Compound  System  Method  Remark  E_t − E_v (+1/0), 4H-SiC [eV]  E_C − E(+1/0) for 4H-SiC [eV]  ε(+1/0) − E_VBM, a-SiO2 [eV]  E_CBM(a-SiO2) − ε(+1/0) [eV]
H interstitial defect in the vicinity of the nitrided SiO2/4H-SiC{0001} polar-face interface  4.7 Å into the 4H-SiC from interface 2, the C face, (000-1), of 4H-SiC against nitrided SiO2, bonded to 1 C at charge +1, bonded to 4 Si at charge -1  HSE06  one site in one model; a metastable level; this method missed its lab check  2.34  0.80  4.66  2.81